DFT results

According to DFT (r2SCAN), NbSi2 on 4H-SiC(000-1) has an interface energy per unit area of 2.55 J/m².
At the DFT (r2SCAN) level, AuCu3 on CdSe(10-10) shows an interface energy per unit area of 0.94 J/m².
According to DFT (r2SCAN), RhGa/ZnO(10-10) has an interface energy per unit area of 1.24 J/m².
At the DFT (r2SCAN) level, La on Ge(111) shows an interface energy per unit area of -2.80 J/m².
At the DFT (r2SCAN) level, TaGe2/ZnO(000-1) shows an interface energy per unit area of 1.47 J/m².
At the DFT (r2SCAN) level, Zr2Si/Si(111), with segregated La shows an interface energy per unit area of 0.35 J/m².
At the DFT (r2SCAN) level, NbAl3/AlGaN2(0001) shows an interface energy per unit area of 1.30 J/m².
At the DFT (r2SCAN) level, Y3Si5 on AlSb(110) shows an interface energy per unit area of -0.16 J/m².
At the DFT (r2SCAN) level, Ti2Pd3/Ga2AsSb(001) shows an interface energy per unit area of 0.35 J/m².
According to DFT (r2SCAN), Hf/H-terminated diamond(111) has an interface energy per unit area of 0.87 J/m².
According to DFT (r2SCAN), CuAl2 on ZnO(0001) has an interface energy per unit area of -3.52 J/m².
At the DFT (r2SCAN) level, Ti3Pt5 on Ge(001) shows an interface energy per unit area of 0.83 J/m².